Calculated properties

Crystal	Space group	Case	Functional	Remark	Result
α-Al2O3	R-3c	Cl on O's site next to Cl on O's site, charge 0	r2SCAN	leaves out electrons in basins with no nucleus	Bader partial charge q on one oxygen atom lying 4.1 Å from the defect center -1.70 e; Bader partial charge q on one oxygen atom lying 5.0 Å from the defect center -1.67 e
monoclinic (P21/c) ZrO2 with Sc on 6.25% of the cation sites and compensating vacancies on 1.56% of the O sites	-	clamped to the polar phase's (001) plane at +2% biaxial strain, in its own lowest orientation, one quasi-random Zr30Sc2O63 cell	HSE06 on r2SCAN+rVV10 geometries	not checked against measurements	calculated bandgap (counting any defect levels) 4.93 eV
gas-phase dissociation Rh(CNMe) → Rh + CNMe	-	CNMe: methyl isocyanide	CCSD(T)//ωB97X-D3(BJ)	not checked against measurements; some of this molecule's thresholds have a large triples correction; a ground state's spin is unsure; an atom's spin-orbit lowering may be too small	0 K bond dissociation energy 2.15 eV
the reaction SiBr2N(CH3)2* → N(CH3)2* + SiBr2* on Si-terminated hexagonal MoSi2(10-11)	-	-	optB88-vdW//rev-vdW-DF2	the same calculation in rev-vdW-DF2 missed its lab check; the saddle has no imaginary mode on a rigid slab; the barrier may be too low, as DFT didn't follow the whole path	energy barrier for the surface reaction from the adsorbed initial state 0.40 eV
gaseous BiHCl2	-	-	PBE0-D3(BJ)	-	Bi-H internuclear separation (center-ligand) 1.797 Å; Bi-Cl internuclear separation (center-ligand) 2.434 Å; intrinsic atomic orbital charge on the central Bi 0.90 e; Q_Bader of the central Bi 1.35 e
amorphous 3:1:2 indium-gallium-zinc oxide	-	O atom (bonded to 1 In, 1 Ga and 1 Zn; 3.18 Å from the defect) at an O vacancy (charge 0; the missing O was bonded to 1 In, 1 Ga and 2 Zn; nearest metals Ga at 1.7 Å, Zn at 1.8 Å, Zn at 1.9 Å, In at 2.6 Å and Ga at 3.3 Å)	r2SCAN	such values missed their lab check; a learned potential made the glass	¹⁷O NMR quadrupolar coupling parameter C_Q 4.43 MHz; asymmetry parameter η of the electric field gradient tensor 0.53
additional Na atom in BPSG containing three B and two P atoms for every 14 Si atoms	-	charge: +1, configurational average over supercells	r2SCAN	the glass is a bond-switching model	Na Bader charge, initial configuration of migration 0.92 e; initial-state total magnetic moment for migration 0 μB; d_min(Na–X), X = any atom, migration initial state 2.23 Å; E_strain(IS) of the amorphous host, migration 0.32 eV
(11-20) facet of α-AlF3	-	reaction Al* + F* + H2(g) → AlH* + HF(g) at a top Al atom (originally bonded to 5 F), 1.39 nm² slab cell	ωB97M-V//r2SCAN+rVV10	not checked against measurements	reaction energy ΔE for taking up the ligand 1.64 eV